DFT results

Compound, Symmetry, Functional, Result
CdMg3O4, "R-3m, no. 166", DFT (LDA), Voigt–Reuss–Hill shear modulus 107.0 GPa; E_VRH 264.2 GPa; elastic stiffness c11 309.5 GPa; elastic stiffness c12 88.76 GPa; elastic stiffness c13 91.15 GPa
BeMgP4Si2, "I-4, no. 82", PET-MAD-S 1.6 (machine-learned potential), Voigt–Reuss–Hill shear modulus 47.41 GPa; E_VRH 119.4 GPa; elastic stiffness c11 125.8 GPa; elastic stiffness c12 56.87 GPa; elastic stiffness c13 62.85 GPa; elastic stiffness c33 126.5 GPa
cotunnite-type magnesium dihydride, -, DFT-PBEsol, Voigt–Reuss–Hill shear modulus 33.36 GPa; E_VRH 85.67 GPa; relative energy (rutile phase = 0) 48.08 meV per atom; isotropic Poisson ratio (VRH) 0.284; polycrystalline longitudinal sound velocity 7.838 km/s
AsGeNi2Y, "I4mm, no. 107", PET-OMat-S (machine-learned potential), Voigt–Reuss–Hill shear modulus 47.25 GPa; E_VRH 124.6 GPa; elastic stiffness c11 183.5 GPa; elastic stiffness c12 56.33 GPa; elastic stiffness c13 94.38 GPa; elastic stiffness c33 176.1 GPa